First-principles data

Calculations on CsAsH<sub>2</sub>(010) surface in Cm (slab thickness = 11.9 Å) with HSE06 hybrid DFT yield a theoretical E<sub>g</sub> of 2.52 eV.